* W3Au [Fm-3m]: DFT (PBE) (remark: doubtful: the cell and its end members may not have kept one structure) energy of mixing from Au and W in the Im-3m structure 544.9 meV/atom
* WAu3 [Fm-3m]: WC (remark: doubtful: it includes the strain energy of another functional's geometry) energy of mixing from Au and W in the Im-3m structure 483.7 meV/atom